{"compound": "double perovskite UMgBa2O6", "system": "neutral Mg-on-U antisite defect, supercell of 40 atoms", "method": "PBEsol+U+D3(BJ)-ATM", "total spin moment per cell [μB]": 4, "maximum site-projected spin moment [μB]": 0.406}
{"compound": "CrFrSe2", "space_group": "R3m, rhombohedral", "method": "r²SCAN", "conduction-band effective mass [m_0]": 0.43}
{"compound": "ordered Al0.5Ga0.5SI", "space_group": "Pc, monoclinic", "method": "r2SCAN+D3(BJ)", "conduction-band effective mass [m_0]": 0.51}
{"compound": "CuZr6As2", "system": "(10-10)-oriented film, about 13 Å thick, orientation given in the ordered crystal's axes, with niobium in place of the outermost zirconium", "method": "PBEsol+DMFT", "computed energy band gap [eV]": 0.00}
{"compound": "InNaCs2H6", "space_group": "Fm-3m, cubic", "system": "Sr replacing Cs, substituted fraction x = 1/8", "method": "TPSS", "computed largest spacing between adjacent energy levels near the Fermi level [eV]": 1.564, "computed ε(lowest unoccupied) − ε(highest occupied) [eV]": 0.000}
{"compound": "VSe", "space_group": "Cmcm", "system": "Na substituting for V, 1 in 16", "method": "HSE", "remark": "doubtful: it includes the strain energy of another functional's geometry", "substitution energy E_sub [eV]": 1.71}
{"compound": "Bi3TeSe3", "space_group": "P2_1/m, monoclinic", "system": "Sb replacing Bi (next to 4 Se and 2 Te), substituted fraction x = 1/12", "method": "r²SCAN", "DOS within ~0.4 eV of EF [states/eV per atom]": 0.282}
{"compound": "Mg3SiS", "space_group": "Imma, orthorhombic", "method": "GGA-PBEsol", "volume per atom [A^3/atom]": 21.3}
{"compound": "CaO4Cl2", "space_group": "Ccce, orthorhombic", "system": "2D sheet, 2L", "method": "rMS-RPBEl", "ionisation energy [eV]": 4.64}
{"compound": "Ta3Ba4LiO12", "space_group": "Im-3m, cubic", "system": "neutral O vacancy defect (6-fold site), 40 atoms per supercell, pure elements as reference", "method": "r²SCAN", "defect formation enthalpy ΔHf [eV]": 6.82}
{"compound": "LaCu2Si2", "space_group": "Fmmm", "method": "r²SCAN", "lattice constant a [Å]": 5.882, "lattice parameter b [Å]": 5.862, "unit-cell edge length c [Å]": 9.877, "density [g/cm³]": 6.283, "mean nearest-neighbour distance [Å]": 2.573, "average nearest-neighbor distance around La (CN = 16) [Å]": 3.203}
{"compound": "Ir3Cr", "space_group": "Pm-3m, cubic", "system": "Pt replacing Cr, 25% Pt substitution", "method": "r²SCAN", "lattice constant a [Å]": 3.824, "⟨d⟩ from the doped site to its 12 NNs [Å]": 2.726, "per-atom volume change ΔV/V0 [%]": 1.465}
{"compound": "InBiZnS4", "space_group": "Imma, orthorhombic", "system": "neutral Zn vacancy defect, supercell of 28 atoms", "method": "r²SCAN", "mean radial displacement of the defect's first coordination shell (positive outward) [Å]": 0.075, "largest displacement of a host atom [Å]": 0.093}
{"compound": "ordered Sr0.5Ca0.5CrO4", "space_group": "C2/m, monoclinic", "method": "GGA-PBEsol", "ΔHf [eV/atom]": -2.41}
{"compound": "ordered Mg0.25Zn0.75Se0.5Te0.25S0.25", "space_group": "Cm, monoclinic", "method": "GGA-PBEsol", "incompressibility [GPa]": 58}
{"compound": "ordered KFeAl0.5Ga0.5H6", "space_group": "C2, monoclinic", "method": "LDA", "remark": "doubtful: it includes the strain energy of another functional's geometry", "ΔH_mix relative to KFeAlH6 (P312) and KFeGaH6 (P312) [meV atom⁻¹]": -0.300}
{"compound": "CuScSe2(001) slab", "space_group": "C2/m, monoclinic", "system": "11.7 Å thick", "method": "r²SCAN", "ionisation energy [eV]": 4.83}
{"compound": "Sc4BBrCl4", "space_group": "C2/m", "system": "(010) surface, 5.3 Å film", "method": "HSEsol", "electron work function [eV]": 2.52}
{"compound": "WSb2S(110) slab", "space_group": "C2/m, monoclinic", "system": "6.3 Å thick", "method": "r2SCAN+SOC", "remark": "doubtful: it includes the strain energy of another functional's geometry", "surface energy γ [J/m²]": 0.87}
{"compound": "L12 TiAl3", "space_group": "Pm-3m", "method": "LDA (VWN)", "DOS within ~0.2 eV of EF [states/eV per atom]": 0.605, "mean Fermi velocity ⟨vF⟩ [10⁵ m/s]": 5.020}
{"compound": "Pb2SnFe2V", "space_group": "Amm2, orthorhombic", "method": "PET-OMat-S (machine-learned potential)", "volume per atom [A^3/atom]": 19.8}
{"compound": "ZnAg4", "space_group": "C2/m, monoclinic", "system": "Li replacing Ag (next to 8 Ag and 4 Zn), substituted fraction x = 1/28", "method": "HSE", "substitution energy E_sub [eV]": -0.46}
{"compound": "PtSi3As2", "space_group": "P1, triclinic", "system": "Ga replacing Si (site 1 of 6), substituted fraction x = 1/18", "method": "GGA-PBEsol", "substitution energy E_sub [eV]": 0.46}
{"compound": "Cu4Pt3", "space_group": "R3, rhombohedral", "method": "r²SCAN", "remark": "doubtful: it includes the strain energy of another functional's geometry", "ΔHf [eV/atom]": -0.12}
{"compound": "Ni2CoV3Si3(11-20) slab", "space_group": "P3m1, trigonal", "system": "5.6 Å thick", "method": "GGA-PBEsol", "surface energy γ [J/m²]": 1.74}
{"compound": "Al3GaLa(100) slab", "space_group": "I4mm, tetragonal", "system": "8.5 Å thick", "method": "r²SCAN", "mean nearest-neighbour distance [Å]": 2.734, "slab thickness d between the centres of the outermost atoms [Å]": 6.737, "shortest interatomic contact [Å]": 2.532}
{"compound": "Ag3NO3Se", "space_group": "R3c, rhombohedral", "system": "Br replacing Se, substituted fraction x = 1/4", "method": "r²SCAN", "total spin moment per cell [μB]": 1, "maximum site-projected spin moment [μB]": 0.209}
{"compound": "BiSc6Sb2Se3", "space_group": "C2/m, monoclinic", "method": "r²SCAN", "volume per atom [A^3/atom]": 23.1}
{"compound": "cubic barium difluoride(110) slab", "system": "6.5 Å thick", "method": "GGA-PBEsol", "electron affinity [eV]": 0.75}
{"compound": "Zn2AuTi(110) slab", "space_group": "F-43m, cubic", "system": "4.4 Å thick", "method": "r2SCAN+SOC", "electron work function [eV]": 4.41}
{"compound": "ordered Mg0.75Zn0.25Cu2", "space_group": "Cm, monoclinic", "system": "Li replacing Cu (site 3 of 4), substituted fraction x = 1/24", "method": "GGA-PBEsol", "DOS within ~0.4 eV of EF [states/eV per atom]": 0.372}
{"compound": "TiMo2", "system": "(110) film, about 11 Å thick, with Nb for the outermost Ti", "method": "optB88-vdW", "computed energy band gap [eV]": 0.00}